According to r2SCAN+rVV10, amorphous Ti35Zr33La32 oxide (remark: a learned potential made the glass) has a volumetric mass density of 5.279 g cm⁻³, a tensile modulus of 106 GPa, a mean coordination of the cations of 6.45, a bond length averaged over all bonds of 2.217 Å and a formation energy per atom of -3.61 eV per atom.